Simulation summary

crystal  symmetry  theory  calculated band gap [eV]
Ca2SrSb2  P-3m1  DD-r2SCANH  2.06
La2Al2TeSe3  Pm  vdW-DF2  0.53